Simulation summary

- diamond cubic Si in Fd-3m, Au on Si's site next to N on Si's site, charge +1, spin 1/2, about C1 symmetry, nucleus: Si with 4 Si at 2.35 to 2.36 Å, 7.84 Å from the atom with the most spin: HSE06 (remark: the isotropic part lacks core polarization) isotropic hyperfine constant a(²⁹Si) -14.9 MHz, ²⁹Si anisotropic hyperfine parameter b (with A∥ = a + 2b) -4.29 MHz